{"compound": "Gd1 Pt3", "space_group": "Pm3̄m", "method": "r2SCAN meta-GGA", "maximum local moment m_max [μB]": 7.01, "magnetization [T]": 0.00, "magnitude of the spin polarisation of the Fermi-level density of states [%]": 0.00, "energy advantage of parallel spin alignment over the best alternative arrangement [meV per magnetic atom]": -5}
{"compound": "(211) Ba3 Bi4 O12 surface", "space_group": "Im3̄m", "method": "r²SCAN+rVV10", "WF [eV]": 4.63}
{"compound": "Cd3(AsO4)(BO3)", "space_group": "Pna21", "method": "r2SCAN meta-GGA", "r2SCAN electronic dielectric constant": 3.50}
{"compound": "B53 Na1 Y27", "space_group": "P6̄m2", "system": "nonmagnetic calculation", "method": "r2SCAN meta-GGA", "ΔEf [eV/atom]": -0.56}
{"compound": "Au1 In1 Sr1", "space_group": "Pnma", "method": "r²SCAN+rVV10", "remark": "metallic, and in good metals electrons carry most of the heat", "Debye average elastic wave velocity (vm) [km s⁻¹]": 1.78, "maximum sound velocity over all directions [km s⁻¹]": 3.66, "minimum sound velocity over all directions [km s⁻¹]": 1.29, "Zac (polycrystalline) [MRayl]": 27.6, "κ_min (Cahill, 300 K) [W m⁻¹ K⁻¹]": 0.40}
{"compound": "As1 Be2 P3 Si2", "space_group": "C2", "system": "Sn_{As} defect", "method": "r²SCAN, against HSE06's band edges", "acceptor ionization energy [eV]": 1.12, "deepest defect level measured from the nearest band edge [eV]": 0.56}
{"compound": "(115) Al4 Cu15 Ge1 surface", "space_group": "P4/mmm", "method": "r2SCAN meta-GGA", "surface energy γ [J/m2]": 1.38}
{"compound": "B2 Ge1 Ni1 O6", "space_group": "R3̄", "method": "r²SCAN+U", "ΔG(*OH) [eV]": 2.24, "overpotential for the oxygen evolution reaction (OER) [V]": 1.01, "ΔG_O* − ΔG_OH* [eV]": 2.09, "abs(ΔG_O* − ΔG_OH* − 1.6 eV) [eV]": 0.49}
{"compound": "(010) Cr2 O7 Si2 surface", "space_group": "C2/m", "method": "r2SCAN meta-GGA", "surface energy γ [J/m2]": 1.42}
{"compound": "(001) Ag2 S3 Si1 surface", "space_group": "P2₁/c", "method": "r2SCAN meta-GGA", "surface energy γ [J/m2]": 0.22}
{"compound": "(011̄2) Ba3 O9 Sc4 surface", "space_group": "R3̄", "method": "r2SCAN meta-GGA", "surface energy γ [J/m2]": 0.93}
{"compound": "Li2Al2Se3S", "space_group": "C2", "method": "r2SCAN meta-GGA", "theoretical minimum direct band gap [eV]": 3.60}
{"compound": "Mg2 O8 Ru3", "space_group": "C2/m", "method": "r²SCAN+U", "G-modulus [GPa]": 49, "E [GPa]": 131}
{"compound": "Be1 S4 Zn3", "space_group": "I4̄2m", "method": "r2SCAN meta-GGA", "theoretical minimum direct band gap [eV]": 3.37}
{"compound": "Co1 La3 Zn1", "space_group": "C2/m", "method": "r2SCAN meta-GGA", "calculated density [g/cc]": 6.73, "energy relative to competing phases [meV/atom]": 57, "crystal binding energy relative to isolated atoms [eV/atom]": 3.71, "density of states at the Fermi level [per eV per atom]": 0.68}
{"compound": "Al1 Si1 Te1", "space_group": "R3̄m", "method": "an optimally tuned hybrid (PBE-based)", "tuned percentage of short-range HF exchange [%]": 21.1, "second central moment of the Wannier function used in the tuning procedure [Å²]": 2.34}
{"compound": "(101̄) β-calcium orthosilicate surface", "method": "r²SCAN+rVV10", "remark": "about 1.2 eV less on a face of like energy", "depth of the conduction band minimum below the vacuum level in semilocal DFT [eV]": 0.58, "IE (semilocal DFT) [eV]": 6.24}
{"compound": "Ag1 Cu1 Si1 Te4 Zn1", "space_group": "I4̄", "system": "temperature: 300, doping: 20", "method": "r2SCAN meta-GGA", "n-type Nv*K* at 300 K and a carrier density of 10²⁰ cm⁻³": 2.3, "n-type power factor anisotropy at 300 K (best-axis peak over worst-axis value at the same doping)": 1.5, "Nv*K* for holes (p = 10²⁰ cm⁻³, T = 300 K)": 1.6, "peak σS² along the most favourable axis relative to σS² along the least favourable axis at equal p-type doping (300 K)": 1.0}
{"compound": "Bi3 O7 Ta1", "space_group": "C222₁", "method": "HSE06 hybrid DFT", "theoretical energy band gap [eV]": 3.37}
{"compound": "Ge2 In1 Sb1", "space_group": "I4̄2d", "method": "r²SCAN+rVV10", "G-modulus [GPa]": 30, "E [GPa]": 77}
{"compound": "In3PTe3", "space_group": "Pmn21", "system": "(110) surface", "method": "RPBE", "remark": "relaxed again to a volume 11% larger than its try's", "RPBE ΔE_ads(*H) [eV]": 0.32}
{"compound": "As4 Ge1 Rh10", "space_group": "R3̄m", "method": "r2SCAN meta-GGA", "G-modulus [GPa]": 73, "E [GPa]": 196}
{"compound": "(011̄5) Cu3 Mg2 Rh1 surface", "space_group": "R3̄m", "method": "r²SCAN+rVV10", "WF [eV]": 4.24}
{"compound": "As31 Be8 Bi1 Cd8 Si16", "space_group": "P1", "method": "r²SCAN, without spin-orbit coupling, over all directions", "CBM effective mass [m0]": 0.40}
{"compound": "Br6 Li2 Po1", "space_group": "P3̄1m", "method": "r²SCAN+rVV10", "calculated density [g/cc]": 4.62, "energy relative to competing phases [meV/atom]": -27, "crystal binding energy relative to isolated atoms [eV/atom]": 2.69}
{"compound": "Ge1 Na3 Te3", "space_group": "C2/c", "method": "a fit to the RPA's screening (on r²SCAN's bands)", "inverse screening length [Å⁻¹]": 1.05}
{"compound": "C2 O1 Th4", "space_group": "C2/m", "method": "r2SCAN meta-GGA", "remark": "the magnetic order is undecided", "maximum local moment m_max [μB]": 0.08, "magnetization [T]": 0.00, "magnitude of the spin polarisation of the Fermi-level density of states [%]": 0.00}
{"compound": "ZrFe3Ge2", "space_group": "P63/mmc", "method": "r2SCAN meta-GGA", "net magnetic moment μ [μB per atom]": 0.00}
{"compound": "IrSb6O12", "space_group": "R-3", "method": "HSE06 hybrid DFT", "theoretical energy band gap [eV]": 1.30}
{"compound": "Bi2OSe2", "space_group": "P4/nmm", "method": "HSE06 hybrid DFT", "theoretical energy band gap [eV]": 1.12}
{"compound": "Ba2 Pb1 Rh2", "space_group": "Immm", "method": "r2SCAN meta-GGA", "G-modulus [GPa]": 21, "E [GPa]": 54}
{"compound": "As1 In1 Se3", "space_group": "Cmc2₁", "system": "Sᵢ defect", "method": "the study of a defect (r²SCAN+rVV10, against HSE06's band edges)", "energy of formation of the defect with the Fermi energy at the gap centre, in the growth limit that favours it [eV]": 1.16, "energy to form the interstitial from its elemental reservoir at a mid-gap Fermi level [eV]": 1.00}